Task: estimate the r2SCAN result for orthorhombic Pt₅Cu₂Ge (space group Pbam, no. 55).
Answer: density ρ 17.07 g/cm3, formation energy ΔEcp relative to the most competing phases 11 meV/atom, atomization energy per atom 5.26 eV atom⁻¹ and electronic density of states at the Fermi level N(EF) 0.65 per eV per atom